First-principles data

At the SevenNet-0 (machine-learned potential) level, a neutral vacancy on the Br sublattice ($\mathrm{V_{Br}}$) in KNaHg$_{2}$Br$_{6}$ (R$\bar{3}$, No. 148) (40-atom cell, from the pure elements) shows a defect formation energy of 0.76 eV.